When triclinic SiAsS (#2) (+1.2% uniaxial strain along [100]) is calculated with rev-vdW-DF2 (remark: doubtful: it relaxed to a cell whose proportions differ from the given one's by over 8%), the calculated electronic band gap is 1.3 eV.

We ran PBE0 on tetragonal Al2GaAs3 (#119) (-2% uniaxial strain along [001]) (remark: doubtful: the k-mesh, or the interpolation on it, may be too coarse) and found that its calculated electronic band gap is 2.5 eV.

We ran HSE on trigonal PbGaIO6 (#149) (+1% biaxial strain in the (0001) plane, other dimensions held) and found that its calculated electronic band gap is 3.0 eV.

We ran LDA on orthorhombic Ta3AsP2 (#43) and found that its calculated electronic band gap is 0.0 eV.

When monoclinic Sn5GeSi3C (#8) (-3% biaxial strain in the (001) plane) is calculated with GGA-PBEsol, the calculated electronic band gap is 0.0 eV.

We ran r2SCAN+SOC on cubic PtAuTiMg (#216) and found that its calculated electronic band gap is 0.0 eV.

We ran rev-vdW-DF2 on tetragonal Pd3CaB (#99) (+4.5% shear strain between [001] and [110]) and found that its calculated electronic band gap is 0.0 eV.

We ran HSE on ZnSc2Hf (P4/mmm) (on the lattice of MgSc2Hf) and found that its calculated electronic band gap is 0.0 eV.